DFT results

When palladium (at 4 GPa) is calculated with PBEsol+SOC, the density of states within about 0.2 eV of the Fermi level is 2.015 states/eV per atom and the mean Fermi velocity is 2.990 10⁵ m/s. We ran PBE+D3 on rock-salt magnesium sulfide (space group Fm-3m, No. 225) and found that its theoretical smallest direct gap is 3.716 eV. We ran GGA-PBEsol on AgZn (space group Fd-3m) and found that its lowest optical phonon at the zone centre (negative if imaginary) is 116.3 cm⁻¹. We ran PET-OMAD-S (machine-learned potential) on TlGaSe2 (space group I4/mcm) (remark: without LO-TO splitting) and found that its highest zone-center phonon is 264 cm-1. We ran r2SCAN+rVV10 on WTiGe (space group R3m, No. 160) and found that its formation energy is 0.18 eV/atom. We ran GGA-PBEsol on CdNaSi (space group P4/nmm, No. 129) and found that its formation energy is 0.10 eV/atom. When NiMgAs (space group F-43m, No. 216) is calculated with PET-OMAD-S (machine-learned potential), the longitudinal speed of sound in a polycrystal is 5.400 km/s, the transverse speed of sound in a polycrystal is 2.778 km/s and the elastic Debye temperature is 370.2 K. We ran PET-OMat-S (machine-learned potential) on AlScY2N4 (space group R-3m, No. 166) and found that its bulk modulus is 172 GPa.